Computed values

- TaWS4 [P-3m1, no. 164], Nb_Ta, 1 out of 6: r2SCAN+rVV10 (remark: doubtful) DOS within ~0.4 eV of E_F 0.313 states/eV per atom
- TiMoCoAl5 [P4/mmm, no. 123], neutral Va_Ti, supercell size: 32 atoms: DFT (PBE) DOS within ~0.4 eV of E_F 0.668 states/eV per atom